Calculated properties

GaAs with Zn impurities at 10^20.4 cm⁻³, grown at 700 °C under conditions corresponding to 1 on a scale from anion-poor (0) to anion-rich (1) by VASP (PBEsol with hybrid band edges) (remark: in holes, at the solubility limit) → log10 of the doping limit in cm⁻³ 19.65
crystal of GaSb grown under hydrogen at 10^0 bar, anion share 0.5 and a temperature of 700 °C, with zinc doping of 10^20.53 per cm³ by our DFT code (r2SCAN) (remark: in holes, at the solubility limit) → log10 of the doping limit in cm⁻³ 20.72
ZnTe doped to 10^16.3 atoms/cm³ with lithium and to 10^20.7 atoms/cm³ with sulfur (grown at 770 °C, anion share 0.96) by HSE (33% exact exchange) defect energies in mass action (remark: in holes, at the solubility limit) → log10 of the doping limit in cm⁻³ 19.44
GaAs with Be impurities at 10^20.5 cm⁻³, grown at 900 °C under conditions corresponding to 0.7 on a scale from anion-poor (0) to anion-rich (1) by our DFT code (r2SCAN) (remark: in holes, at the solubility limit) → log10 of the doping limit in cm⁻³ 20.64
4H-SiC, doped with 10^18.4 cm⁻³ Al, grown at 1625 °C with anion share 0.9 by HSE06 defect energies in mass action (remark: in holes, at the solubility limit) → log10 of the doping limit in cm⁻³ 18.30
WS2 with Nb impurities at 10^20.45 cm⁻³, grown at 1100 °C under conditions corresponding to 0.9 on a scale from anion-poor (0) to anion-rich (1) by HSE06 defect energies with mass action (remark: in holes, at the solubility limit) → log10 of the doping limit in cm⁻³ 20.69
WSe2 with As impurities at 10^19.85 cm⁻³, grown at 600 °C under conditions corresponding to 0.15 on a scale from anion-poor (0) to anion-rich (1) by HSE06 defect energies in mass action (remark: in holes, at the solubility limit) → log10 of the doping limit in cm⁻³ 17.67
SnS with Na impurities at 10^19 cm⁻³, grown at 450 °C under conditions corresponding to 1 on a scale from anion-poor (0) to anion-rich (1) by VASP (PBEsol with hybrid band edges) (remark: in holes, at the solubility limit) → log10 of the doping limit in cm⁻³ 20.12
WS2 incorporating 25% WSe2 and 10^20.5 tantalum atoms per cm³, grown at 1100 °C with anion share 0.6 under a hydrogen pressure of 10^−3 bar and subsequently heat-treated at 775 °C by our DFT code (r2SCAN) (remark: hydrogen from H2 or its compound with the anion, whichever gives it the lower chemical potential; in holes, at the solubility limit) → log10 of the doping limit in cm⁻³ 20.88
Ge, doped with 10^18 cm⁻³ Al, grown at 700 °C by VASP (PBEsol with hybrid band edges) (remark: in holes, at the solubility limit) → log10 of the doping limit in cm⁻³ 20.23
diamond (C), doped with 10^19 cm⁻³ B, grown at 1300 °C by VASP (PBEsol) (remark: in holes, at the solubility limit) → log10 of the doping limit in cm⁻³ 19.02
Ge, doped with 10^20.47 cm⁻³ Ga and 10^20.7 cm⁻³ Sn, grown at 900 °C with 10^0 bar of hydrogen, annealed at 725 °C by VASP (PBEsol with hybrid band edges) (remark: in holes, at the solubility limit) → log10 of the doping limit in cm⁻³ 20.67
CuScO2 grown at 1100 °C (anion share 1, Cu share 1) with Mg at a doping level of 10^19.85 cm⁻³ by HSE06 defect energies in mass-action equilibrium (remark: in holes, at the solubility limit) → log10 of the doping limit in cm⁻³ 19.30
In-doped 4H-SiC (N_In = 10^17 cm⁻³, T_growth = 1700 °C, anion share = 1) by VASP (PBEsol) (remark: in holes, at the solubility limit) → log10 of the doping limit in cm⁻³ 13.95
crystal of BAs grown under hydrogen at 10^0 bar, anion share 1 and a temperature of 900 °C, with beryllium doping of 10^19.75 per cm³ by our DFT code (r2SCAN) (remark: in holes, at the solubility limit) → log10 of the doping limit in cm⁻³ 19.52
Ge, doped with 10^20.35 cm⁻³ Ga, grown at 400 °C with 10^−1 bar of hydrogen, annealed at 300 °C by VASP (PBEsol with hybrid band edges) (remark: in holes, at the solubility limit) → log10 of the doping limit in cm⁻³ 20.12
GaAs with Zn impurities at 10^20 cm⁻³, grown at 900 °C under conditions corresponding to 0.7 on a scale from anion-poor (0) to anion-rich (1) by our DFT code (r2SCAN) (remark: in holes, at the solubility limit) → log10 of the doping limit in cm⁻³ 20.75
GaAs-based alloy (GaP fraction: 10%, dopant: Be, doping level: 10^16.91/cm³, growth temp.: 670 °C, anion share: 0.1) by VASP (PBEsol with hybrid band edges) (remark: in holes, at the solubility limit) → log10 of the doping limit in cm⁻³ 18.87
phosphorus-doped ZnTe with a dopant concentration of 10^17.4 cm⁻³, annealed at 400 °C after growth at 930 °C, an anion share of 0.5 and a hydrogen partial pressure of 10^0 bar by VASP (PBEsol with hybrid band edges) (remark: in holes, at the solubility limit) → log10 of the doping limit in cm⁻³ 19.00
SnSe with Na impurities at 10^19.95 cm⁻³, grown at 700 °C under conditions corresponding to 1 on a scale from anion-poor (0) to anion-rich (1) by HSE (33% exact exchange) defect energies in mass action (remark: in holes, at the solubility limit) → log10 of the doping limit in cm⁻³ 20.15
GaSb with Si impurities at 10^20.38 cm⁻³, grown at 700 °C under conditions corresponding to 0 on a scale from anion-poor (0) to anion-rich (1) by our DFT code (r2SCAN) (remark: in holes, at the solubility limit) → log10 of the doping limit in cm⁻³ 20.50
Si, doped with 10^19.85 cm⁻³ Ga, grown at 1200 °C by HSE (25% exact exchange in Si, 33% in Ge) defect energies with mass action (remark: in holes, at the solubility limit) → log10 of the doping limit in cm⁻³ 20.06
arsenic-doped ZnTe with a dopant concentration of 10^18.1 cm⁻³, annealed at 500 °C after growth at 1000 °C, an anion share of 0.23 and a hydrogen partial pressure of 10^−1 bar by VASP (PBEsol with hybrid band edges) (remark: in holes, at the solubility limit) → log10 of the doping limit in cm⁻³ 19.52
Si:Al ([Al] = 10^20 cm⁻³) grown at 1200 °C by VASP (PBEsol with hybrid band edges) (remark: in holes, at the solubility limit) → log10 of the doping limit in cm⁻³ 19.59